crystal & theory & average Bader charge of Zn [e] & average Bader charge of Sn [e] & average Bader charge of N [e] \\
\hline
chalcopyrite zinc tin nitride & r²SCAN & 1.11 & 1.99 & -1.55 \\